Crystal	System	Theory	Remark	Potential energy (relative to the slab at rest and the projectile far away) [eV]
Cl-terminated Si(100)-(2×1) (one Cl per dimer atom)	one impact of a neutral 25 eV H atom, incident along the normal, on a line that passes 1.91 Å from Si 1.2 Å below the top and 0.14 Å from Si 2.5 Å below the top, slab at 0 K, at the moment of the greatest force on the projectile	r²SCAN	not checked against measurements; the pseudopotentials make the closest collision's repulsion too low; one trajectory, not a mean	23.08